vacant In site near the interface of HfO2 with In-terminated InAs(001), 3.5 Å into the InAs from interface 2, the lower cation-terminated (001) face of InAs against HfO2, at a site bonded to 4 As | r2SCAN (remark: one site in one model; shallow levels aren't counted; the defect moves or rebonds away from this site) | stable charge across the gap of InAs: 1 e